First-principles data

[PBEsol+DMFT] Si2Zr (C2/c), Ni incorporated on the Si sublattice (next to 2 Si and 6 Zr), 1 in 20: largest lasting moment of a d shell in the paramagnet = 0.068 μB, largest instantaneous moment of a d shell = 0.984 μB
[HISS] bowieite (Rh2S3), (010) slab, 11.9 Å film: ionization potential = 6.43 eV
[hybrid DFT (HSE06)] InNTi2 MAX phase, Sn incorporated on the Ti sublattice, 1 in 16: substitution energy = 4.66 eV
[r2SCAN+rVV10] cubic CaO3Si perovskite, Ir incorporated on the Si sublattice, 1 in 7: substitution energy = 8.21 eV
[HSE06+D3] ordered Sr0.5Ca0.5I2 (P2/m), freestanding sheet, 1 layer: ionization potential = 7.51 eV
[DFT (LDA)] AgSc4Zr (101) surface (P4/mmm), 9.3 Å film: work function = 3.44 eV
[HSE06+D3(BJ)] 1T-VS2 (P-3m1), Te substituting for V, 1 in 9 (remark: doubtful: it includes the strain energy of another functional's geometry): substitution energy = 3.86 eV
[DFT (LDA)] BaGe2Rh2 (I4/mmm): density of states within about 0.2 eV of the Fermi level = 0.281 states/eV per atom
[DFT-PBEsol] Ga2In2STe3 (R3m): density of states within about 0.4 eV of the Fermi level = 0.398 states/eV per atom
[DFT (LDA)] Zr5Mo (P4/mmm), (101) surface, 9.5 Å film: theoretical band gap = 0.00 eV
[DFT-PBEsol] ordered Hg0.6Zn0.4Te (11-20) surface (R3m), 6.7 Å film: ionization potential = 5.04 eV
[DFT-PBEsol] Bi2GaHf6 (P-62m): formation energy = -0.32 eV/atom
[DFT (LDA)] MnS2 (R-3m) (remark: doubtful: it relaxed to a cell whose proportions differ from the given one's by over 8%): magnetic moment = 0.81 μB/atom
[hybrid DFT (HSE06)] As2Ga3P (Cc): volume = 22.0 Å³/atom
[r2SCAN+rVV10+SOC] CdHgSe4Zn2 (P1), Cu incorporated on the Zn sublattice (site 2 of 2), 1 in 8 (remark: doubtful: it includes the strain energy of another functional's geometry): substitution energy = 1.67 eV
[DFT (r2SCAN)] ordered AmAs0.5P0.5 (P4/mmm): Poisson's ratio (Hill average) = 0.221, longitudinal speed of sound in a polycrystal = 3.577 km/s, transverse speed of sound in a polycrystal = 2.141 km/s, elastic Debye temperature = 240.2 K
[HSE12s] Ti4Zn2AlGa5 (Cm): theoretical band gap = 0.00 eV
[DFT (r2SCAN)] AgBPt2 (11-20) surface (R3m), 6.0 Å film: mean distance to the nearest neighbour = 2.224 Å, distance between the film's outermost nuclei = 4.832 Å, shortest distance between two atoms = 1.992 Å
[HISS] MoSi3C4 (Cm), (010) surface, 7.7 Å film: theoretical band gap = 0.00 eV
[DFT (r2SCAN)] GeLi4S8SiZn2 (C2): hole mass (harmonic mean over directions) = 0.723 m_e, median energy of the optical transitions = 7.194 eV
[GAM] Rh4Sc5Zr (P4/mmm), Y incorporated on the Sc sublattice (site 1 of 3), 1 in 20 (remark: doubtful: it includes the strain energy of another functional's geometry): substitution energy = 0.54 eV
[SevenNet-l3i5 (machine-learned potential)] Pt8Ga (I4/mmm), Ag substituting for Pt (next to 2 Ga and 10 Pt), 1 in 24: substitution energy = 0.37 eV
[DFT-PBEsol] Ge7Si5 (Pm), neutral Si vacancy (site 2 of 5), 24-atom cell, Si-rich: formation energy = 2.69 eV
[PBEsol+D3(BJ)] AsO6SbSr (11-20) surface (P312), 10.2 Å film: ionization potential = 7.13 eV
[r2SCAN+rVV10] GeNb8 (100) surface (Fmmm), 9.2 Å film: work function = 4.44 eV
[r2SCAN+D3(BJ)-ATM] BaCaSi (010) surface (Pnma), 7.5 Å film: surface energy = 0.83 J/m2
[hybrid DFT (HSE06)] BaNiO3 (P63mc), Re substituting for Ni, 1 in 6 (remark: doubtful: the run may have ended in a false, metastable or unconverged electronic or spin state): theoretical widest gap near the Fermi level = 1.418 eV, theoretical gap between filled and empty levels = 0.000 eV
[DFT-PBEsol] CuPd2V (Fmmm), Cr incorporated on the vanadium sublattice, 1 in 8: density of states within about 0.4 eV of the Fermi level = 0.786 states/eV per atom, spin polarisation near the Fermi level = 0.78 %, net spin moment of the cell = 1.573 μB, largest spin moment on one atom = 2.913 μB
[DFT (r2SCAN)] Ba6ZnIn3Ge4 (C2): volume = 33.9 Å³/atom
[DFT-PBEsol] Cr2W3 (101) surface (P4/mmm), 11.9 Å film: magnetic moment = 0.18 μB/atom
[DFT-PBEsol] H3Np (P-3m1), neutral vacancy on the H sublattice (site 1 of 3), 48-atom cell: density of states within about 0.4 eV of the Fermi level = 1.099 states/eV per atom, net spin moment of the cell = 0.000 μB, largest spin moment on one atom = 2.796 μB
[DFT-PBEsol] Ga2BP3 (Cm), (010) surface, 5.4 Å film (remark: doubtful): work function = 5.55 eV